DFT results

Formula & Symmetry & System & Method & Remark & Result \\
\hline
Pb7S2Se3Te2 & P-1 & neutral Pb vacancy (next to 1 S and 5 Se), 28-atom cell & r²SCAN & - & computed largest spacing between adjacent energy levels near the Fermi level 0.999 eV; computed gap between the highest occupied and lowest unoccupied levels 0.000 eV \\
NiV$_{2}$O$_{6}$ & C2/c & (0 0 1) face, thickness t = 8.0 Å & GGA-PBEsol & - & electron affinity χ 6.73 eV \\
NiAuIn$_{2}$ & P$\bar{3}$m1 & (10$\bar{1}$0) face, thickness t = 3.6 Å & HSE & doubtful & work function 3.90 eV \\
Ca$_{3}$Mg$_{8}$La & R3m & Mg-site Mn (site 1 of 4), 1 out of 32 & HISS & - & near-Fermi-level density of states (DOS, window half-width ≈ 0.4 eV) 0.575 states/eV per atom; spin polarisation near the Fermi level -1.35 %; cell spin magnetic moment 4.492 Bohr magnetons; maximum site-projected spin moment 4.867 Bohr magnetons \\
SmRh2Ge2 & I4/mmm & (100) surface, 4.1 Å film & GGA-PBEsol & - & near-Fermi-level density of states (DOS, window half-width ≈ 0.2 eV) 2.279 states/eV per atom; spin polarisation near the Fermi level 77.45 %; maximum site-projected spin moment 5.612 Bohr magnetons \\
Co$_{8}$Fe$_{4}$Si$_{3}$Ge & Pm$\bar{3}$m & - & GGA-PBEsol & - & near-Fermi-level density of states (DOS, window half-width ≈ 0.4 eV) 1.175 states/eV per atom; spin polarisation near the Fermi level -67.80 %; maximum site-projected spin moment 2.678 Bohr magnetons; E$_{MAE}$ (easy axis > 0) 0.000 meV/atom; MAE per unit volume (positive for easy-axis anisotropy) 0.000 MJ/m³; orbital magnetic moment of the most magnetic element 0.069 Bohr magnetons \\
La$_{6}$As$_{3}$BiSb$_{2}$ & C2/m & - & GGA-PBEsol & - & theoretical density 6.663 g/cc; ⟨d$_{NN}$⟩ 3.144 Å; unit-cell parameter a 14.11 Å; cell length b 6.302 Å; cell parameter along the c axis 8.930 Å; angle β between the conventional lattice vectors a and c 108.5 deg \\
MnFe2Ga & Immm & (010) surface, 8.0 Å film & HSE & doubtful & work function 4.36 eV \\
Pt4Ni3Sn & I4/mmm & (100) surface, 9.7 Å film & HSE & doubtful: the cells may be in different spin or electronic states, so their differences needn't come from the stated change & near-Fermi-level density of states (DOS, window half-width ≈ 0.2 eV) 0.296 states/eV per atom; spin polarisation near the Fermi level -23.34 %; maximum site-projected spin moment 1.419 Bohr magnetons \\
NaAlSe$_{2}$ & I$\bar{4}$2d & (1 1 0) face, thickness t = 9.4 Å & revTPSS & doubtful: it includes the strain energy of another functional's geometry & surface energy σ 0.40 J/m^2 \\
Ba$_{3}$SrMg$_{8}$ & P3m1 & Ba-site La (next to 3 Ba, 12 Mg and 1 Sr), 1 out of 9 & vdW-DF & doubtful: it includes the strain energy of another functional's geometry & substitution energy 0.34 eV \\
Ba$_{2}$Cu$_{4}$SnGe$_{3}$ & P$\bar{4}$m2 & neutral antisite Cu on the Ge sublattice (4-fold site), 30-atom cell, μ$_{i}$ = μ$_{i}$(pure element) & GGA-PBEsol & doubtful: it relaxed to a cell whose proportions differ from the given one's by over 8% & formation enthalpy 0.76 eV \\
CdPo & F$\bar{4}$3m & (1 1 0) face, thickness t = 9.5 Å & DFT-LDA & - & electron affinity χ 4.36 eV \\
Cu$_{3}$SbS$_{4}$ & Pmn2$_{1}$ & Cu-site Cr (site 1 of 2), 1 out of 12 & r²SCAN+rVV10 & - & near-Fermi-level density of states (DOS, window half-width ≈ 0.4 eV) 0.388 states/eV per atom \\
rhombohedral silver fulminate (AgNCO) & - & C-site Sb, 1 out of 6 & r²SCAN+D3(BJ) & doubtful: it includes the strain energy of another functional's geometry & substitution energy 0.74 eV \\
Rh2Co3Ni & P3m1 & (11-20) surface, 6.4 Å film & r²SCAN & doubtful: it includes the strain energy of another functional's geometry & surface energy σ 2.33 J/m^2 \\